Computed values

Q: What does the study of a defect (r2SCAN, against HSE06's band edges) give for Cr on Sn's site in Be2SnGeAs4 (I-4)?
A: The defect formation energy E_f (EF at midgap, most favorable chemical potentials) is 1.17 eV and the defect formation energy at mid-gap on the lowest-energy site under the most favorable growth conditions is 1.17 eV.

Q: What does the study of a defect (r2SCAN, against HSE06's band edges) give for a nitrogen interstitial in Ga₃O₁₄SbSi₂Sr₃ (P321)?
A: The defect formation energy E_f (EF at midgap, most favorable chemical potentials) is 4.87 eV and the interstitial formation energy at mid-gap (elemental reference) is 3.84 eV.